First-principles data

Formula; Space group; Method; Bulk elastic modulus [GPa]
PdNiTi4; #65; PET-OMat-S (machine-learned potential); 137